Simulation summary

| Compound | Space group | Case | Theory | Remark | Result |
|---|---|---|---|---|---|
| K2 Li2 Se4 U1 | C2/m, monoclinic | - | r2SCAN+rVV10 | - | electric field gradient Vzz at K -0.51 ×10²¹ V/m²; quadrupole asymmetry parameter for potassium 0.24; electric field gradient Vzz at Li -0.029 ×10²¹ V/m²; quadrupole asymmetry parameter for lithium 0.41 |
| As1 Ba2 Bi1 Zn1 | P21/m, monoclinic | - | r2SCAN+SOC | The undoped crystal's own electrons and holes change the coefficient by 10 μV/K or more up to 10¹⁸ per cm³ at 600 K and up to 10¹⁹ at 900 K, and the second set's often at heavier doping and lower temperature too. Those values hang on the gap, and on giving electrons and holes the same relaxation time. r2SCAN usually makes a gap too narrow. HSE06 gives these bands a gap of 0.57 eV | zero-doping Seebeck coefficient at 300 K in the second most conductive principal direction -40 μV/K |
| Bi2 S1 Se2 | R-3m, rhombohedral | hole carriers | HSE06+SOC | - | Seebeck coefficient (1e+18 cm⁻³ doping, 900 K) -29 μV/K |
| Fe2 K3 Na1 O8 | P-3m1, trigonal | - | r2SCAN+SOC | - | magnetocrystalline anisotropy constant -0.040 MJ/m³; magnetic anisotropy energy (MAE) -0.027 meV per magnetic atom |
| SrIrGa4 | Cmcm | 193Ir Mössbauer spectrum | r²SCAN | - | ΔEQ(Ir) 1.40 mm/s; electric field gradient Vzz at Ir 8.75 ×10²¹ V/m²; quadrupole asymmetry parameter for iridium 0.46 |
| YCu2ScO2Se2 | P4mm | - | HSE06+SOC | - | Seebeck coefficient at zero doping and 900 K with 1/τ(E) ∝ DOS(E) -332 μV/K |
| Co7 Y3 Zn2 | R-3m, rhombohedral | - | r2SCAN+SOC | - | Zn orbital magnetic moment (spin quantization axis along c) 0.000 μB; orbital moment of Zn for a-axis magnetisation -0.002 μB |
| Cl3 O1 Rb6 | R-3c, rhombohedral | - | r2SCAN+rVV10 | - | electric field gradient Vzz at Rb -6.76 ×10²¹ V/m²; quadrupole asymmetry parameter for rubidium 0.17; size of the Rb NMR quadrupolar coupling CQ 21.8 MHz; frequency of the uppermost Rb NQR line 11.0 MHz; electric field gradient Vzz at O 0.29 ×10²¹ V/m²; quadrupole asymmetry parameter for oxygen 0.00 |
| Ag1 Ba1 S3 Y1 | Cmcm, orthorhombic | - | r2SCAN+SOC | - | Seebeck coefficient along a at zero doping and T = 900 K -502 μV/K; Seebeck coefficient Sb of the undoped material at 900 K -388 μV/K |
| Y3PO3 | C2/m | - | r²SCAN | - | electron effective mass including polaronic renormalisation 3.0 m_0 |
| CsRb2CrF6 | P-1 | - | r2SCAN+SOC | - | magnetocrystalline anisotropy constant 0.0022 MJ/m³; magnetic anisotropy energy (MAE) 0.0026 meV per magnetic atom |
| O2 Rb1 Y1 | R-3m, rhombohedral | rubidium on the yttrium site (Rb_Y), defect formation energy minimized over growth conditions | r2SCAN with HSE06 band edges | further charges may be stable | formation energy with the Fermi level at midgap 0.23 eV |
| Al2 As3 K3 | P21/m, monoclinic | aluminum interstitial (Al_i) | HSE06 | - | Ec − ε(0/-) 0.55 eV |
| scandium substitution for nickel at the NiGe(101)/Ge(111) interface | - | 0.9×10¹⁴ atoms/cm² | r²SCAN | another sort of site lies lower; a nearly equal site gives another shift; an idealized interface; this method failed its lab check | interfacial segregation energy relative to bulk NiGe -1.38 eV |
| In3 O4 P1 | P63, hexagonal | chlorine at the oxygen position (Cl_O), 6c lattice site at (0.13, 0.55, 0.62) in reduced coordinates | HSE06 | - | ε(+/-) − Ev 0.58 eV; Ec − ε(+/-) 0.61 eV |
| N12 O1 P6 Zn4 | I-43m, cubic | temperature: 600 K | r²SCAN | - | phonon thermal conductivity (κph) 14 W/m·K; isotopically pure κph 14 W/m·K; κph with boundary scattering for 100 nm grains 6.3 W/m·K; lattice heat diffusivity 4.4 mm²/s; anharmonic phonon linewidth as a percentage of phonon frequency (weighted by heat capacity) 2.4 |